Calculated properties

The reaction O-[C3H9Si]* + MoCl5 → O-MoCl4* + [C3H9Si]Cl at a full inhibitor layer of (dimethylamino)trimethylsilane (bound by SiMe3(NMe2) + H* → SiC3H9* + C2H7N; 3.4 per nm²), less one molecule per cell, on Si(100)-(2×1) surface with one OH and one H per dimer and all OH groups aligned on one side of the row (in-plane cell area 1.18 nm²) was studied in r2SCAN+rVV10 (remark: not checked against measurements), where its reaction energy (from the separated reactants to the adsorbed products) equals -0.77 eV and its reaction energy (from the separated reactants to the separated products) equals -0.69 eV. Within rev-vdW-DF2//r2SCAN+rVV10, the reaction MoO2Cl2 → MoO2Cl2* (between the inhibitors) at a full inhibitor layer of p-toluidine (bound by toluidine → C7H8N* + ½ H2; 5.6 per nm²), less one molecule per cell, on bare TiN(100) (1.78 nm² cell) (remark: not checked against measurements) is found to have a reaction energy (from the separated reactants to the adsorbed products) of -2.27 eV. Within rev-vdW-DF2//r2SCAN+rVV10, the reaction [C4H9S]* + AlH3(NMe3) → H* + [C4H9S]AlH2(NMe3) (AlH3(NMe3) = trihydrido(trimethylamine)aluminium) at a full inhibitor layer of butanethiol (bound by BuSH → C4H9S* + ½ H2; 6.1 per nm²), less one molecule per cell, on clean Cu(111) (in-plane cell area 1.48 nm²) (remark: not checked against measurements) is found to have a reaction energy (from the separated reactants to the adsorbed products) of -0.84 eV and a reaction energy (from the separated reactants to the separated products) of 0.49 eV. Within ωB97M-V//r2SCAN+rVV10, the reaction O-H* + ZrCp(NMe2)3 → O-Zr(C5H5)(NMe2)2* + HNMe2 (ZrCp(NMe2)3 = (cyclopentadienyl)tris(dimethylamido)zirconium) at a full inhibitor layer of (dimethylamino)trimethylsilane (bound by SiMe3(NMe2) + H* → SiC3H9* + C2H7N; 2.5 per nm²) on amorphous HfO2 surface with an OH density of 6.7 nm⁻² (in-plane cell area 1.19 nm²) (remark: not checked against measurements; a surface atom is drawn up, over an unknown barrier; one patch of a glass that a learned potential made; other bonds change too) is found to have a reaction energy (from the separated reactants to the separated products) of 0.18 eV. Within rev-vdW-DF2//r2SCAN+rVV10, the reaction Si-H* + MoO2Cl2 → Si-Cl* + MoHO2Cl on 2×1 reconstruction of the Si0.5Ge0.5 (100) surface terminated with one hydrogen per dimerized atom (in-plane cell area 1.22 nm²) (remark: not checked against measurements; one random arrangement of the alloy) is found to have a reaction energy (from the separated reactants to the adsorbed products) of 0.10 eV, a reaction energy (from the separated reactants to the separated products) of 0.48 eV and a desorption energy of the gaseous product of 0.39 eV. The reaction O-H* + Y(MeCp)3 → O-Y(MeCp)2* + MeCpH (Y(MeCp)3 = tris(methylcyclopentadienyl)yttrium) at a full inhibitor layer of (dimethylamino)trimethylsilane (bound by SiMe3(NMe2) + H* → SiC3H9* + C2H7N; 2.8 per nm²) on amorphous SiO2 with 4.1 OH per nm² (1.45 nm² cell) was studied in HSE06-D3(BJ)//r2SCAN+rVV10 (remark: not checked against measurements; a product has no bond to the surface, and might desorb; a spectator ligand has slipped on or left its metal; one patch of a glass that a learned potential made; other bonds change too; the slab has a lower form), where its reaction energy (from the separated reactants to the adsorbed products) equals 1.84 eV and its reaction energy (from the separated reactants to the separated products) equals 2.21 eV. The reaction Ru(tmm)(CO)3 → C7H5O3Ru* + H* (by C-H scission, and then H2O leaves to the gas; Ru(tmm)(CO)3 = tricarbonyl(trimethylenemethane)ruthenium) at a full inhibitor layer of butylphosphonic acid (bound by BuPO3H2 → PC4H10O3* + H*; 2.8 per nm²), less one molecule per cell, on (0001) surface of wurtzite CoO bearing 5.7 bridging OH groups per square nanometre, representing cobalt native oxide (in-plane cell area 1.40 nm²) was studied in optB88-vdW//r2SCAN+rVV10 (remark: not checked against measurements; this method nearly closes the oxide's gap), where its reaction energy (from the separated reactants to the adsorbed products) equals 0.00 eV and its reaction energy (from the separated reactants to the separated products) equals 0.69 eV. The reaction Ru(acac)2* + H2 → RuH(acac)* + Hacac on AlN(0001), with NH2 on three in four of the top Al atoms and NH3 on the rest, carrying the product of N-H* + Ru(acac)3 → N-Ru(acac)2* + Hacac (1.00 nm² cell) was studied in HSE06-D3(BJ)//r2SCAN+rVV10 (remark: not checked against measurements; the gaseous product is hardly bound there; the polar slab has an unscreened field; the precursor's own reaction is doubtful), where its reaction energy (from the separated reactants to the adsorbed products) equals 0.88 eV. The reaction N-H* + Cu(dmap)2 → N-Cu(dmap)* + Hdmap (Cu(dmap)2 = bis(1-dimethylamino-2-propoxo)copper) on amorphous Si3N4 with 4.3×10¹⁴ cm⁻² NH2 and 4.3×10¹⁴ cm⁻² NH (in-plane cell area 2.33 nm²) was studied in optB88-vdW//r2SCAN+rVV10 (remark: not checked against measurements; its edge-sharing tetrahedra may be unusually reactive; one patch of a glass that a learned potential made; the slab has a lower form), where its reaction energy (from the separated reactants to the adsorbed products) equals -1.03 eV, its reaction energy (from the separated reactants to the separated products) equals 0.16 eV and its desorption energy of the gaseous product equals 1.20 eV. Within optB88-vdW//r2SCAN+rVV10, the reaction hexyne → C6H9* + H* (by C-H scission; hexyne = 3-hexyne) on Ru(0001) surface covered by disordered RuO2 with 3.8 OH/nm² (Ru native-oxide model) (in-plane cell area 1.57 nm²) (remark: not checked against measurements; its electronic state is in doubt; one patch of a glass that a learned potential made) is found to have a reaction energy (from the separated reactants to the adsorbed products) of -0.83 eV. The reaction [C3H5O]* + MoCl5 → Cl* + [C3H5O]MoCl4 at a full inhibitor layer of acetone (bound by acetone → C3H5O* + ½ H2; 4.7 per nm²) on clean W(110) (in-plane cell area 1.48 nm²) was studied in r2SCAN+rVV10 (remark: not checked against measurements), where its reaction energy (from the separated reactants to the adsorbed products) equals -2.02 eV and its reaction energy (from the separated reactants to the separated products) equals -0.25 eV. The reaction ZnEt2 → C4H9Zn* + H* (by C-H scission; ZnEt2 = diethylzinc) at a full inhibitor layer of butanethiol (bound by BuSH → C4H9S* + ½ H2; 5.9 per nm²), less one molecule per cell, on clean Mo(110) (in-plane cell area 1.54 nm²) was studied in rev-vdW-DF2//r2SCAN+rVV10 (remark: not checked against measurements; other bonds change too), where its reaction energy (from the separated reactants to the adsorbed products) equals -1.46 eV. Within r2SCAN+rVV10, the reaction C7H18NSi* + H2 → SiMe3(NEt2) + H* at a full inhibitor layer of (diethylamino)trimethylsilane (bound by SiMe3(NEt2) → SiC7H18N* + ½ H2; 1.9 per nm²) on clean Ru(0001) (in-plane cell area 1.57 nm²) (remark: this method missed its lab check on layers' densities and losses; other bonds change too) is found to have a reaction energy (from the separated reactants to the separated products) of 0.58 eV and a desorption energy of the gaseous product of 1.02 eV. Within rev-vdW-DF2//r2SCAN+rVV10, the reaction Ge-H* + RuO4 → Ge-(RuO4·H)* on Ge(100)-(2×1), with one H on each dimer atom (1.28 nm² cell) (remark: not checked against measurements) is found to have a reaction energy (from the separated reactants to the adsorbed products, with the surface annealed) of -2.31 eV. The reaction O-H* + Mo(cht)(CO)3 → O-Mo(CO)3(cht·H)* (Mo(cht)(CO)3 = tricarbonyl(cycloheptatriene)molybdenum) on hydroxylated monoclinic ZrO2(-111), with 4.5 bridging OH per nm² (1.33 nm² cell) was studied in r2SCAN+rVV10 (remark: not checked against measurements), where its reaction energy (from the separated reactants to the adsorbed products) equals -0.72 eV. Within ωB97M-V//r2SCAN+rVV10, the reaction Ru(EtCp)2 → Ru(EtCp)* + EtCp* (Ru(EtCp)2 = bis(ethylcyclopentadienyl)ruthenium) at a full inhibitor layer of aniline (bound by aniline → C6H6N* + H*; 2.7 per nm²), less one molecule per cell, on bare noncrystalline Al2O3 (in-plane cell area 1.11 nm²) (remark: not checked against measurements; one patch of a glass that a learned potential made) is found to have a reaction energy (from the separated reactants to the adsorbed products) of 2.34 eV.